Simulation summary

MgSnTa2O8 (space group Amm2), +0.5% biaxial strain in the (010) plane / DFT (PBE) / distance from tantalum to the furthest atom in its first coordination sphere 2.151 angstrom / out-of-plane strain ε<sub>⊥</sub> for the (010) orientation -0.366 %
NbO<sub>8</sub>Ta<sub>2</sub>V (space group Cmmm) / DFT (PBEsol) / distance from tantalum to the furthest atom in its first coordination sphere 2.054 angstrom
Ge<sub>2</sub>Si<sub>8</sub>Ta<sub>2</sub>W<sub>3</sub> (space group Fmm2), +3% biaxial strain parallel to (001) / r2SCAN meta-GGA / distance from tantalum to the furthest atom in its first coordination sphere 2.741 angstrom / out-of-plane strain ε<sub>⊥</sub> for the (001) orientation -1.014 %
GeSiTaTi (space group Pmmm), +1.5% biaxial strain parallel to (001) / DFT (PBEsol) / distance from tantalum to the furthest atom in its first coordination sphere 2.953 angstrom / out-of-plane strain ε<sub>⊥</sub> for the (001) orientation -1.405 %
Ta2WMoSe8 (space group Pmm2) / PBE+D3(BJ) / distance from tantalum to the furthest atom in its first coordination sphere 2.589 angstrom
Ta2VNbO10 (space group Amm2), at 20 GPa / DFT (PBE) / distance from tantalum to the furthest atom in its first coordination sphere 1.982 angstrom / relative volume variation -18.06 %
MoTaTiW (space group Pmmn), -3% uniaxial strain parallel to [100] / r2SCAN meta-GGA / distance from tantalum to the furthest atom in its first coordination sphere 2.808 angstrom / strain averaged over the two transverse directions 1.087 %
M'-YTaO4 (space group P2/c), +1% biaxial strain in the (100) plane / DFT (PBEsol) / distance from tantalum to the furthest atom in its first coordination sphere 2.197 angstrom / out-of-plane strain ε<sub>⊥</sub> for the (100) orientation -0.681 %
Ta2Nb4AsP5 (space group Imm2), +2% uniaxial strain along [001] / r2SCAN meta-GGA / distance from tantalum to the furthest atom in its first coordination sphere 2.596 angstrom / strain averaged over the two transverse directions -0.493 %
NbTa<sub>2</sub>W<sub>3</sub> (space group Cmmm), +2% biaxial strain parallel to (001) / r2SCAN meta-GGA / distance from tantalum to the furthest atom in its first coordination sphere 2.864 angstrom / out-of-plane strain ε<sub>⊥</sub> for the (001) orientation -2.012 %
Al<sub>2</sub>NbO<sub>8</sub>Ta (space group Cm), -3% uniaxial strain parallel to [010] / DFT (PBEsol) / distance from tantalum to the furthest atom in its first coordination sphere 2.271 angstrom / strain averaged over the two transverse directions 0.849 %
O<sub>5</sub>Ta<sub>2</sub> (space group Pmm2), -1.6% biaxial strain parallel to (001) / DFT-LDA / distance from tantalum to the furthest atom in its first coordination sphere 2.235 angstrom / out-of-plane strain ε<sub>⊥</sub> for the (001) orientation 1.086 %
NbPdSe<sub>6</sub>Ta (space group Cm), +1.5% biaxial strain parallel to (001) / r²SCAN+rVV10 / distance from tantalum to the furthest atom in its first coordination sphere 2.726 angstrom / out-of-plane strain ε<sub>⊥</sub> for the (001) orientation -0.456 %
Ta3NbO10 (space group Pmm2), +1.5% biaxial strain in the (001) plane / DFT (PBE) / distance from tantalum to the furthest atom in its first coordination sphere 2.496 angstrom / out-of-plane strain ε<sub>⊥</sub> for the (001) orientation -0.864 %
Si<sub>4</sub>TaTi (space group F222), -2.4% uniaxial strain parallel to [100] / DFT (PBE) / distance from tantalum to the furthest atom in its first coordination sphere 2.835 angstrom / strain averaged over the two transverse directions 0.400 %
TaNb3Si3Ge (space group Pm), -1.2% uniaxial strain along [001] / r2SCAN meta-GGA / distance from tantalum to the furthest atom in its first coordination sphere 2.771 angstrom / strain averaged over the two transverse directions 0.469 %